{"formula": "anti-NiAs-type NbN", "case": "Pd_Nb, 1 in every 18 substituted", "xc": "DFT-PBEsol", "substitution energy E_sub [eV]": 3.95}